DFT results

crystal	space group	system	method	remark	²⁹Si a_iso [MHz]	b(²⁹Si) (A∥ = a + 2b) [MHz]
4H-silicon carbide	P63mc	boron–aluminum complex (B_Si–Al_Si), 4H polytype, charge -1, spin 1/2, on the hexagonal site of Si and the quasi-cubic site of Si, about Cs symmetry, nucleus: Si with 4 C at 1.85 to 1.90 Å, 1.86 Å from the atom with the most spin, mean of 2 alike	PBEsol on HSE06 geometries	the isotropic part lacks core polarization	19.3	0.17
diamond cubic silicon	-	oxygen–selenium complex (O_i–Se_Si), charge +1, spin 1/2, about Cs symmetry, nucleus: Si with 3 Si at 2.33 to 2.35 Å and 1 Se at 2.59 Å, with the most spin, mean of 2 alike	PBEsol on HSE06 geometries	probably depends on the cell's size; the isotropic part lacks core polarization	-35.0	-13.8